Computed values

r2SCAN+D3(BJ) gives a (11-20)-oriented surface of AlLuMgO4 (R3m, #160) (8.4 Å thick) a theoretical lowest direct bandgap of 3.873 eV. rev-vdW-DF2 gives a two-dimensional (2D) nanosheet of Br2FY (P63/mmc, #194) (1-layer) a theoretical lowest direct bandgap of 3.866 eV. PBEsol gives a (110)-oriented surface of ordered CdS0.5Se0.5 (I-42d, #122) (8.4 Å thick) a theoretical lowest direct bandgap of 1.508 eV. HSEsol predicts that BrOSc (Pmmn, #59) has a theoretical lowest direct bandgap of 4.833 eV. HISS predicts that a (010)-oriented surface of Au2PRbSe4 (I222, #23) (4.0 Å thick) has a theoretical lowest direct bandgap of 3.431 eV. sX-LDA predicts that a (100)-oriented surface of BeSSe2Zn2 (Imm2, #44) (7.6 Å thick) has a theoretical lowest direct bandgap of 3.172 eV. r2SCAN+D4 predicts that a two-dimensional (2D) nanosheet of AsSbTe3 (C2/m, #12) (1-layer) has a theoretical lowest direct bandgap of 0.483 eV. LDA gives LiRbSe (P4/nmm, #129) a theoretical lowest direct bandgap of 2.304 eV.